DFT results

When the band of the bend of OH bonded to Hf and Si (mixed with the Si-O stretch of OH bonded to Si; bend of OH bonded to Si; the higher in wavenumber of 2 such; 2 modes per cell) at the reacting site before the step Hf-O-H* + AlMe3 → Hf-O-AlMe2* + CH4 (earlier: HfCl4 binds at O-H and loses Cl as HCl, then H2O replaces the grafted group's Cl with OH, releasing HCl (three times)) on (101)-oriented alpha-cristobalite SiO₂ with 4.9 Q3 Si-OH surface sites per nm² (1.6 nm² surface cell) is calculated with r2SCAN+rVV10 (remark: such values missed their lab check in r2SCAN+rVV10), the intensity-weighted harmonic frequency ΣI_iω_i/ΣI_i is 1005 cm⁻¹.